crystal & space group & functional & remark & ΔH$_f$ [eV/atom] \\
\hline
AlGa$_3$Te$_6$ & #1 & r2SCAN meta-GGA & - & -0.4 \\
ScReNi$_4$ & #216 & MACE-MPA-0 (machine-learned potential) & - & -0.1 \\
Ba$_2$RuRhSn$_2$ & #115 & AM05+SOC & doubtful: it includes the strain energy of another functional's geometry & -0.4 \\
Ni$_2$MnCu & #15 & AM05 & not the ground state; doubtful: it includes the strain energy of another functional's geometry & 0.1 \\
BiAsSe$_3$ & #160 & r2SCAN+D3(BJ) & - & -0.2 \\
Pb$_3$Sn$_3$S$_4$Se$_2$ & #156 & r2SCAN meta-GGA & - & -0.5 \\
Rh$_7$Pt & #225 & HSE06 hybrid DFT & doubtful: it includes the strain energy of another functional's geometry & 0.0 \\
Ti$_3$Se & #63 & r2SCAN+rVV10 & - & -0.7 \\
V$_2$InN & #194 & r2SCAN+rVV10 & - & -0.7 \\
Ta$_3$Rh$_5$ & #65 & r2SCAN meta-GGA & - & -0.6 \\
Ta2Nb3HfC6 & P3m1 & MACE-MPA-0 (machine-learned potential) & - & -0.7 \\
SnB$_2$Se$_4$ & #97 & PET-OMat-S (machine-learned potential) & - & -0.2 \\
Ti$_2$ZnN MAX phase & - & r2SCAN meta-GGA & - & -1.1 \\
MgNbI4 & R-3m & r2SCAN+D3(BJ) & - & -0.9 \\
Ta$_4$NbW & #12 & PET-MAD-S 1.6 (machine-learned potential) & - & 0.0 \\
Ba$_3$SrPt$_4$Ni$_4$ & #25 & r2SCAN meta-GGA & - & -0.4 \\
Ni$_2$AuCu$_3$ & #123 & r2SCAN meta-GGA & - & 0.1 \\
HfMoN & #129 & OFR2 & - & -1.3 \\
Nb$_5$Zn & #189 & rVV10 & doubtful: it includes the strain energy of another functional's geometry & 0.2 \\
NbRuNiAl & #119 & rSCAN & doubtful: it includes the strain energy of another functional's geometry & -0.5 \\
MoNi2 & Cmcm & r2SCAN meta-GGA & - & 0.0 \\
Li$_2$CaI$_4$ & #12 & HSE06 hybrid DFT & - & -1.6 \\
Sn$_7$C & #6 & HSE06 hybrid DFT & - & 0.4 \\
La2PtMgN & P4/mmm & HSE06 hybrid DFT & - & -1.0 \\